Crystal; Space group; System; Theory; Remark; Result
intermediate in the aqueous cleavage of the Si-O bond of Si(OSiH3)2(CH3)-OSiH3 (a cluster model of a low-k organosilicate) by OH⁻; -; "3 further explicit waters, etchant at 1 mol/L, associative path; at this point: adduct"; ωB97M-V/SMD//B3LYP-D4; -; "Si-O Wiberg bond order (bond to the leaving group) 0.48; IAO charge on the central Si atom 1.76 e; IAO-derived partial atomic charge on the O being displaced -1.01 e"
adsorbate-free Mo (110) facet; -; "O atom (in MoO2; bonded to Mo, and to 3 Mo of the surface) of the adsorbed product of the step MoO2Cl* → MoO2* + Cl* (earlier: MoO2Cl2 dissociates at its bond to Cl), adsorption density 0.89 nm⁻²"; r²SCAN+rVV10; the product may have lower forms; "r(O-Mo) 2.03 angstrom; minimum O–Mo bond distance to the substrate 2.08 angstrom; maximum bond length r_max(O–Mo_surf) 2.25 angstrom; height above the topmost non-hydrogen atom of the adsorbate-free surface 1.4 angstrom"
Si0.5Ge0.5(100)-(2×1), with one F on each dimer atom; -; etch step (*Ge)2(*SiF)GeF → the surface without it + GeF2(g) (GeF2 leaving, with its neighbour's F), 1.22 nm² cell; transition-state theory on RPBE//r²SCAN+rVV10; "r2SCAN+rVV10 missed its lab check on barriers; for the first to leave a perfect terrace; one random arrangement of the alloy; the products lie above the transition state"; "log10 of the rate constant of the barrier-crossing step at 25 °C, with k in s⁻¹ -48.6; log10 of the rate constant of the barrier-crossing step at 250 °C, with k in s⁻¹ -21.4; log10 of the rate constant of the barrier-crossing step at 600 °C, with k in s⁻¹ -7.0"
AlIr; #221; freestanding 0.64 nm thick membrane with (110) surface orientation, made, 3 atomic planes, ordered array of 7.9 Cl adatoms per nm² on the upper surface, at 300 K, current flow in the [001] direction; r2SCAN meta-GGA; "not checked against measurements; the adsorbed atoms are so close that they probably repel and overlap"; "ballistic Landauer conductance per unit width at μ − E_F = -0.2 eV 7.44 G₀/nm; ballistic Landauer conductance per unit width at μ − E_F = -0.1 eV 7.74 G₀/nm; ballistic Landauer conductance per unit width at μ − E_F = +0.1 eV 6.44 G₀/nm; ballistic Landauer conductance per unit width at μ − E_F = +0.2 eV 6.19 G₀/nm"
isolated Sn atom adsorbed on a bare, distorted cubic TaN(100) slab; -; unreacted with the surface; DFT (PBEsol); "the same calculation in r2SCAN+rVV10 missed its lab check; the program warned about an electronic state; a soft, vacancy-free slab, unlike the real crystal"; atomic binding energy to the surface, referenced to the atom in vacuum (positive if bound) 3.59 eV
CCCC(a) → 2 C2(a) over the Al/Sc-terminated Al3Sc(111) facet; -; -; optB88-vdW//rev-vdW-DF2; the same calculation in rev-vdW-DF2 missed its lab check; forward activation barrier from the adsorbed reactant 0.83 eV
Si; Fd-3m; Ge on Si's site at the 30° Shockley partial, Burgers vector 1/6⟨112⟩, line along ⟨110⟩, glide plane (111), core structure: glide set, with its core atoms paired along the line, one defect per 15.4 Å of line; r2SCAN meta-GGA; this method missed its lab check; E_b to the dislocation (q = 0, E_b > 0 attractive) 0.06 eV
clean In2O3(111) surface of the bixbyite phase; -; ligand transfer O* + SF4 → O-SF3* + F*, which hands F to a top In atom (originally bonded to 5 O), surface unit cell of 1.78 nm²; r²SCAN+rVV10; not checked against measurements; energy of adsorption before the reaction step (negative if bound) -1.06 eV
the reaction Ru(tmm)(CO)3* → Ru(CO)3* + tmm* on Ru(0001) precovered with 7.5 H per nm²; -; 1.59 nm² cell, tmm: trimethylenemethane; harmonic transition-state theory on RPBE//rev-vdW-DF2; "DFT didn't follow the whole path; may be too fast, as any rise to the separated fragments isn't counted"; log10 of the reactive uptake coefficient at 300 °C, excluding site blocking by the layer -4.2
gas-phase dissociation SiCl3(OSiMe3) → SiCl2(OSiMe3) + Cl; -; -; ωB97M-V//ωB97X-D3(BJ); not checked against measurements; 0 K bond dissociation energy 4.91 eV
180° DW on (10-10) in wurtzite-type Ga0.565Sc0.435N; -; zigzag IDB* wall, 1 random configuration, cell size 216 sites; r²SCAN on r²SCAN+rVV10 geometries; not checked against measurements; "areal energy density of the domain wall 201 mJ/m²; mean ΔE_DW,mig (flat wall, single step) 240 mJ/m²"
HfN; Fm-3m; randomly placed N vacancies, 2.9 per 100 lattice sites, or 6% of the N sites; DFT (PBEsol); -; "mass density 14.1 g/cm^3; volume change relative to the perfect crystal with the same number of lattice sites (uncertainty at least 0.5 percentage points) 0.0 %"